Calculated properties

Au6CTe in P-6m2; LDA; heat of formation: 0.96 eV atom⁻¹
RuCu2Al6 in Cmcm; PBE (remark: doubtful: it includes the strain energy of another functional's geometry); heat of formation: -0.23 eV atom⁻¹
Cd2SnO4 in Pbam; r2SCAN+rVV10 (remark: doubtful: it includes the strain energy of another functional's geometry); heat of formation: -1.65 eV atom⁻¹
Ge2SSe in Pmn2_1; rev-vdW-DF2; heat of formation: -0.31 eV atom⁻¹